Calculated properties

| compound | symmetry | functional | speed of sound (shear waves, polycrystal) [km/s] | θ_D^el [K] |
|---|---|---|---|---|
| Pd₁₂In₃Pb | Im3̄m | MACE-MPA-0 (machine-learned potential) | 1.981 | 257.5 |
| Nb₄W₂TaMo₃ | Amm2 | PET-OMat-S (machine-learned potential) | 2.415 | 314.5 |
| In3GaP4 | P-43m | PET-OMat-S (machine-learned potential) | 2.742 | 310.9 |
| ordered NaBr₀.₅Cl₀.₅ | P4/mmm | GGA-PBE | 2.190 | 246.9 |
| MnFe₃ | Pm3̄m | PET-OMat-S (machine-learned potential) | 2.871 | 417.0 |
| Bi₈O₈TeSe₃ | C2/m | SevenNet-l3i5 (machine-learned potential) | 1.668 | 207.3 |
| Hf₃ZrSi₄S₄ | I4mm | PET-OMat-S+D3(BJ) (machine-learned potential) | 3.732 | 484.4 |
| GaAl₃As₂Sb₂ | Pm | GGA-PBEsol | 2.784 | 311.7 |